DFT results

YRu2Li3 [P6/mmm]; DFT (r2SCAN); theoretical density 5.283 g/cm³; average nearest-neighbor distance 2.617 Å; a-axis length 4.935 Å; c-axis lattice parameter 4.647 Å; mean bond length between the Li site and its 8 nearest neighbours 2.597 Å